RbCaF<sub>3</sub> (Pm-3m) by HSEsol => E<sub>f</sub> -3.6 eV atom⁻¹
Ni3S2 (R32) by revPBE => E<sub>f</sub> -0.3 eV atom⁻¹ [observed: formation enthalpy -51.6 kcal/mol (298 K)]
Dy-211 (BaDy<sub>2</sub>CuO<sub>5</sub>) by HSEsol => E<sub>f</sub> -2.9 eV atom⁻¹
Rb<sub>3</sub>Nb<sub>2</sub>AsSe<sub>11</sub> (Cc) by vdW-DF3-opt2 => E<sub>f</sub> -0.7 eV atom⁻¹
D03 Mn<sub>3</sub>Si by r2SCAN+D3 => E<sub>f</sub> -0.3 eV atom⁻¹ [observed: formation enthalpy -25.6 kcal/mol (298 K)]
α-ThC<sub>2</sub> by BLYP => E<sub>f</sub> -0.3 eV atom⁻¹ [observed: formation enthalpy -117.2 kJ/mol (monoclinic, 298 K)]
CaZn<sub>2</sub> (Imma) by PBEsol => E<sub>f</sub> -0.3 eV atom⁻¹ [observed: formation enthalpy -22.5 kcal/mol (298 K)]
Cs<sub>2</sub>Ag<sub>2</sub>TiS<sub>4</sub> (P4<sub>2</sub>/mcm) by BEEF-vdW => E<sub>f</sub> -1.1 eV atom⁻¹
Tl<sub>2</sub>O (R-3m) by r2SCAN+rVV10, corrected for spin-orbit coupling => E<sub>f</sub> -0.6 eV atom⁻¹ [observed: formation enthalpy -178.7 kJ/mol (298 K)]
Dy2S3 (Pnma) by HSEsol => E<sub>f</sub> -2.4 eV atom⁻¹
SnF<sub>4</sub> (I4/mmm) by HSE06+D3 => E<sub>f</sub> -2.5 eV atom⁻¹ [observed: formation enthalpy -1188 kJ/mol (298.15 K)]
penroseite (NiSe<sub>2</sub>) by r2SCAN+D3 => E<sub>f</sub> -0.3 eV atom⁻¹ [observed: formation enthalpy -26 kcal/mol, or -0.376 eV/atom (298 K)]